Simulation summary

We ran r2SCAN+rVV10 on monoclinic BeP2O5F2 in C2/c, No. 15 and found that its net spin moment is 0.00 Bohr magnetons per atom.
We ran r2SCAN on hexagonal NbFe6Ge6 in P6/mmm, No. 191 and found that its net spin moment is 0.00 Bohr magnetons per atom.
When β-TaON in P21/c is calculated with r2SCAN, the net spin moment is 0.00 Bohr magnetons per atom.
We ran r2SCAN+U on orthorhombic Sr4Fe2Ti2O11 in Cmmm, No. 65 and found that its net spin moment is 0.00 Bohr magnetons per atom.
We ran r2SCAN on rhombohedral Mn6FeRu in R-3m, No. 166 and found that its net spin moment is 1.16 Bohr magnetons per atom.
When orthorhombic Ba2CoPtO6 in Amm2, No. 38 is calculated with r2SCAN+U (remark: the magnetic order is undecided), the net spin moment is 0.50 Bohr magnetons per atom.
We ran r2SCAN+rVV10 on orthorhombic Fe2Te in Cmcm, No. 63 (remark: the magnetic order is undecided) and found that its net spin moment is 1.84 Bohr magnetons per atom.
We ran r2SCAN+U on monoclinic LiMn4CrO8 in Cm, No. 8 and found that its net spin moment is 0.64 Bohr magnetons per atom.